Task: estimate the r2SCAN meta-GGA result for Y₅ScN₆ (yttrium scandium nitride) (C2/m, #12).
Answer: shortest interatomic distance 2.362 Å

Task: estimate the HSE06 hybrid DFT result for AgCd₂GaSe₄ (silver cadmium gallium selenide) (Cm, #8).
Answer: shortest interatomic distance 2.373 Å

Q: What does HSE06 hybrid DFT give for CsHSe (P2₁/m, #11)?
A: The shortest interatomic distance is 1.469 Å.

Q: What does HSE06 hybrid DFT give for Sr₂SbSnP (P2₁/m, #11)?
A: The shortest interatomic distance is 2.600 Å.

Task: estimate the r2SCAN meta-GGA result for InAlPSb (P2₁/m, #11).
Answer: shortest interatomic distance 2.387 Å

Task: estimate the GGA-PBEsol result for LaSb2 (P21/c).
Answer: shortest interatomic distance 2.906 Å

Task: estimate the r2SCAN meta-GGA result for Y₆C₂N (C2/m, #12).
Answer: shortest interatomic distance 2.429 Å

Q: What does r2SCAN meta-GGA give for Sr5Ca2 (C2/m)?
A: The shortest interatomic distance is 4.138 Å.